Computed values

formula & system & method & remark & result \\
\hline
reaction Ni(CH2CHCH2)(Cp)* + O* → Ni(Cp)* + CH2CHCH2O* on Ni(111) & - & optB88-vdW//rev-vdW-DF2 & this method puts whole depositions too far uphill & reaction energy for separately adsorbed reactants and products -0.91 eV \\
dimer-reconstructed Si(100)-(2×1) surface with each dimer atom capped by one Br & etch step (*Si)2SiBr2 + F(g) → (*Si)SiBr2F + *Si• (F• breaking the Si-Si back bond; once the site has reacted with 1 Br2), in-plane supercell area: 1.18 nm2 & r2SCAN+rVV10 & not checked against measurements; includes the strain of a crowded layer; one ligand starts as a bridge to another atom; other bonds change too & ΔE$_{rxn}$ (separated reactants → product, most favourable site found) -4.76 eV \\
reaction Hf(N(CH3)2)(NH2)(Cp)* + H* → Hf(NH2)(Cp)* + HN(CH3)2* on Hf/N-terminated HfN(100) & - & r2SCAN+rVV10//rev-vdW-DF2 & this method puts whole depositions too far uphill & reaction energy for separately adsorbed reactants and products 1.10 eV \\
Al(N(CH$_3$)$_2$)2F* → Al(N(CH$_3$)$_2$)2* + F* on the Al-terminated D0₂₃ ZrAl$_3$(110) surface & - & optB88-vdW//rev-vdW-DF2 & this method puts whole depositions too far uphill & reaction energy for separately adsorbed reactants and products 0.38 eV \\
step CH$_3$OH* → CH$_3$* + OH* on the (10$\bar{1}$5) surface of ruthenium precovered with 1.8 PhEt per nm² & 1.69 nm² cell, PhEt: ethylbenzene & RPBE//rev-vdW-DF2 & not checked against measurements & reaction energy for separately adsorbed reactants and products -1.18 eV \\
clean zincblende ZnS(110) & etch step SF6(g) → F and SF5, at the surface (SF6 breaking its S-F bond), in-plane supercell area: 1.22 nm2 & r2SCAN+rVV10 & not checked against measurements; other bonds change too & reaction energy from the separated reactants to the product 1.50 eV \\
amorphous phase of SnO$_2$ & reaction Sn-O + H2 → Sn-H + H-O of one molecule with one Sn-O bond, minimum over the sampled bonds of this type & r2SCAN on r2SCAN+rVV10 geometries & the same calculation in r2SCAN+rVV10 missed its lab check on reaction energies; a learned potential made the glass; the search is unsure in glasses with a metal; reducing the cations instead may be far more favourable; the attacked bond doesn't fully break & E(product) − E(empty glass) − E(free molecule) -0.61 eV \\
dissociation of adsorbed NH$_2$NH into adsorbed NHNH and H on Rh(100) & - & optB88-vdW//rev-vdW-DF2 & not checked against measurements & reaction energy for separately adsorbed reactants and products -0.71 eV \\
amorphous phase of ZnSnO$_3$ & reaction Zn-O + NH3 → Zn-NH2 + H-O of one molecule with one Zn-O bond, at one 1.96 Å bond picked for a low product, with the attacked Zn bonded to 4 O, and the leaving O to 3 Zn and 1 Sn at angles of 98°, 109° and 148° to the bond & r2SCAN+rVV10 & this method missed its lab check on reaction energies; a learned potential made the glass; other bonds change too; the search is unsure in glasses with a metal; the attacked bond doesn't fully break; includes a lasting rearrangement of the glass & E(product) − E(empty glass) − E(free molecule) 0.15 eV \\
α-cristobalite SiO$_2$(101) surface with 4.9 single silanol groups/nm² & reaction O-InEt2* + NH3 → O-InEt(NH2)* + C2H6 (co-reactant's ligand exchange; following O-H* + InEt3 → O-InEt2* + C2H6; the grafted In is bonded to one O and one OH of the surface), computational cell spanning 1.63 nm^2 & HSE06-D3(BJ)//r2SCAN+rVV10 & not checked against measurements & energy of reaction ΔE$_r$ (reactants and products both separated) -0.60 eV; reaction energy at the best site found, after byproduct desorption and relative to the separated reactants -0.66 eV; energy change on going from infinitely separated reactants to surface-bound products, before any desorb -0.86 eV; gaseous product desorption energy 0.27 eV \\
reaction HCl* → Cl* + H* on Si-terminated NiSi$_2$(111) precovered with 15.6 Ni per nm² & periodic surface cell of 1.15 square nanometres & optB88-vdW//rev-vdW-DF2 & not checked against measurements & reaction energy for separately adsorbed reactants and products -0.52 eV \\
SiHF* dissociation to SiF* + H* over Si-terminated HfSi(210) (lattice constants b < c < a) & - & optB88-vdW//rev-vdW-DF2 & not checked against measurements & reaction energy for separately adsorbed reactants and products 0.31 eV \\
Si(001) 2×1 surface with the first layer replaced by Ge, without co-adsorbates & reaction Si2H5* → SiH(SiH3)* + H* (decomposition of an adsorbed fragment; the group's H moves to a surface Ge atom that is two bonds from its site, and its Si atom bonds to a surface Ge atom that is two bonds from its site) at the two atoms of one dimer (Ge-Si2H5 and Ge-H), 2.36 nm² simulation cell & rev-vdW-DF2//r2SCAN+rVV10 & not checked against measurements; the reference surface relaxed to a lower form & reaction energy to the product, at the best site found -0.05 eV \\
θ-TaN(0001), with a full layer of NH in the places of the next N & reaction N-TaCl4* + H → N-TaCl3* + HCl (ligand's removal by a hydrogen atom; following N-H* + TaCl5 → N-TaCl4* + HCl; the grafted Ta is bonded to one N of the surface), 0.89 nm² cell & RPBE//r2SCAN+rVV10 & not checked against measurements; its electronic state is in doubt; other bonds change too & E$_{rxn}$ (separated products vs. separated reactants) -2.67 eV \\
HCN(a) → CH(a) + N(a) on the Al-terminated (10$\bar{1}$1) face of Ni$_2$Al$_3$ & - & r2SCAN+rVV10//rev-vdW-DF2 & not checked against measurements & reaction energy for separately adsorbed reactants and products -2.31 eV \\
GaN(10$\bar{1}$0) clean surface & reaction H2O → OH* + H* (dissociative adsorption), 0.99 nm² simulation cell & HSE06-D3(BJ)//r2SCAN+rVV10 & not checked against measurements & reaction energy relative to the separated reactants -2.08 eV; reaction energy ΔE, separated reactants → product, at the most favorable site found -2.46 eV \\
CH$_3$OH* dissociation to CH$_2$OH* + H* on F/Ir(211) with 12.8 F atoms/nm² & periodic surface cell of 1.09 square nanometres & r2SCAN+rVV10//rev-vdW-DF2 & not checked against measurements & reaction energy for separately adsorbed reactants and products 0.06 eV \\
clean CaO(100) surface & ligand transfer O* + CCl4 → O-CCl3* + Cl*, which hands Cl to a top Ca atom (originally bonded to 5 O), in-plane supercell area: 1.37 nm2 & HSE06-D3(BJ)//r2SCAN+rVV10 & not checked against measurements & reaction energy from the separated reactants to the product -3.15 eV \\
MgF2(110) & ligand transfer F* + AlCl(CH3)2 → CH3* + AlFCl(CH3), which hands CH3 to a top Mg atom (originally bonded to 5 F; already with 1 CH3 in place of as many F), 1.58 nm² cell & r2SCAN+rVV10 & not checked against measurements; the ligand ends on another atom & reaction energy at infinite separation of both reactants and products 1.03 eV \\
GaF$_3$(01$\bar{1}$2) surface at its five-coordinated site & ligand transfer F* + HCl → Cl* + HF, which hands Cl to a top Ga atom (originally bonded to 5 F), in-plane supercell area: 2.01 nm2 & ωB97M-V//r2SCAN+rVV10 & not checked against measurements; the ligand ends on another atom & energy of the separated products relative to the most strongly bound state found 1.31 eV \\
bare amorphous HfO2 & etch step F2(g) → 2 F (together on 1 Hf), with the surface's Hf-O and O-O formed, and O-Hf parted (F2 breaking its F-F bond), 1.19 nm² cell & rev-vdW-DF2//r2SCAN+rVV10 & not checked against measurements; one patch of a glass that a learned potential made; other bonds change too & reaction energy from the separated reactants to the product -3.62 eV \\
the reaction tmeda* → CH3N(CH2)CH2CH2N(CH3)CH3* + H* on Al-terminated NiAl(100) & tmeda: tetramethylethylenediamine & r2SCAN+rVV10//rev-vdW-DF2 & not checked against measurements & reaction energy for separately adsorbed reactants and products -0.70 eV \\
bond scission in SiH$_3$CH$_3$* giving CH$_3$* and SiH$_3$* on the Si-terminated (10$\bar{1}$2) facet of TaSi$_2$ bearing 11.8 Si adatoms per nm² & periodic surface cell of 1.53 square nanometres & RPBE//rev-vdW-DF2 & not checked against measurements & reaction energy for separately adsorbed reactants and products -1.28 eV \\
the reaction AlClF2* → AlClF* + F* on Al/Ru-terminated RuAl(110) & - & RPBE//rev-vdW-DF2 & this method puts whole depositions too far uphill & reaction energy for separately adsorbed reactants and products 0.58 eV \\
wurtzite-phase ZnO(0001) with a bridging OH density of 5.6 nm⁻² & etch step *Zn + *OH + HF(g) + H2O(g) → *Zn-F + H2O(g) + H2O(g) (HF turning OH into H2O, with H2O as the proton's relay), lateral cell size: 1.08 nm² & r2SCAN+rVV10 & not checked against measurements; other bonds change too; the polar slab has an unscreened field & energy of reaction for infinitely separated reactants and products -0.32 eV; final-state energy relative to the separated reactants (products still adsorbed) -2.94 eV \\
otherwise clean AlAs(110) & reaction CH3* + H* → CH4(g) (recombinative desorption) at two top atoms that face each other across a trough (Al-CH3 and As-H), 1.36 nm² cell & rev-vdW-DF2//r2SCAN+rVV10 & not checked against measurements & reaction energy to the separated products -0.42 eV; ΔE$_r$ to the adsorbed state, before desorption -0.59 eV; gaseous product desorption energy 0.17 eV \\
the reaction SiH2I2* → SiH2I* + I* on Ni-terminated δ-Ni2Si(100) (axes b < a < c) precovered with 2.9 CH2CHCH2 per nm² & 1.05 nm² cell & RPBE//rev-vdW-DF2 & not checked against measurements; the layer rearranges into a higher form than its reference, and a lower one may exist; it may split as it lands & reaction energy for separately adsorbed reactants and products -0.13 eV \\
InF$_3$ surface with (01$\bar{1}$2) orientation & ligand transfer F* + AlCl(CH3)2 → Cl* + AlF(CH3)2, which hands Cl to a top In atom (originally bonded to 6 F; already with 2 Cl in place of as many F), in-plane supercell area: 1.17 nm2 & HSE06-D3(BJ)//r2SCAN+rVV10 & not checked against measurements; the ligand ends on another atom & reaction energy at infinite separation of both reactants and products -0.26 eV \\
SiN:H (Si-rich, amorphous, H content 13 at.%, model Si$_{52}$N$_{56}$H$_{16}$) & reaction Si-H + NH3 → Si-NH2 + H2 of one molecule with one Si-H bond, typical Si–H bond (1.49 Å), Si coordinated by 1 H + 2 N + 1 Si, leaving H bonded to 1 Si & PBE0-D3(BJ) on r2SCAN+rVV10 geometries & the same calculation in r2SCAN+rVV10 missed its lab check on reaction energies; the glass is a bond-switching model & reaction energy E$_{rxn}$ (w.r.t. the isolated molecule and bare glass, by-product outgassed, negative if downhill) -0.57 eV \\
hydroxylated α-Al$_2$O$_3$(0001) with 15.3 bridging OH per nm² & reaction O-H* + O-Ti(OH)3* → (O)2Ti(OH)2* + H2O (condensation; following O-H* + TiCl4 → O-TiCl3* + HCl and then O-TiCl3* + H2O → O-TiCl2(OH)* + HCl and then O-TiCl2(OH)* + H2O → O-TiCl(OH)2* + HCl and then O-TiCl(OH)2* + H2O → O-Ti(OH)3* + HCl; the grafted Ti is bonded to one O and two OH of the surface), computational cell spanning 1.37 nm^2 & rev-vdW-DF2//r2SCAN+rVV10 & not checked against measurements & reaction energy to the separated products 0.92 eV; ΔE$_r$ (to separated products, best site found) 0.74 eV; ΔE$_r$ to the adsorbed state, before desorption 0.16 eV; gaseous product desorption energy 0.77 eV \\
otherwise H-covered InN(0001) & reaction GaCH3(g) + NH2* → NH(GaH(CH3))* (insertion in a surface bond) at a surface In atom, H on three top atoms in four, a neighbouring In bears H, 1.30 nm² cell & rev-vdW-DF2//r2SCAN+rVV10 & not checked against measurements; the surface rearranged as it relaxed & reaction energy relative to the separated reactants -1.33 eV \\
surface AlH(CH$_3$)$_2$ splitting into AlH(CH$_3$) and CH$_3$, all adsorbed, on Al/Ir-terminated IrAl(110) precovered with 7.8 CH$_3$ per nm² & periodic surface cell of 1.02 square nanometres & optB88-vdW//rev-vdW-DF2 & this method puts whole depositions too far uphill; an adsorbed state may be short-lived; the surface itself rearranges; the layer rearranges into a higher form than its reference, and a lower one may exist & reaction energy for separately adsorbed reactants and products 0.60 eV \\